DFT results

Q: What does B3LYP-D4/C-PCM give for Si–Si bond cleavage in the silicon cluster model Si(OH)₃-Si(OH)₃ by OH⁻ in aqueous solution (associative pathway, 3 additional explicit waters, etchant concentration 1 mol/L) (remark: this method missed its lab check; B3LYP-D4 and ωB97M-V disagree, so the saddle may be misplaced)?
A: The free energy difference at 25 °C between the two points that fix the ωB97M-V barrier (upper minus lower) is 77.7 kJ mol⁻¹.